Calculated properties

Formula	Symmetry	Case	Functional	Remark	Surface energy σ [J/m2]
Sn2BaO3	C2/c	(110) surface plane, t_film = 10.0 Å	MACE-MPA-0 (machine-learned potential)	-	0.30
SnAu3In	Pmmn	(100) surface plane, t_film = 7.4 Å	BLYP	doubtful: it includes the strain energy of another functional's geometry	0.35